DFT results

crystal; space group; theory; site-resolved spin magnetic moment of Ta [Bohr magnetons]; site-resolved spin magnetic moment of Fe [Bohr magnetons]
Fe₂Ta; P6₃/mmc; rev-vdW-DF2; 0.08; 1.00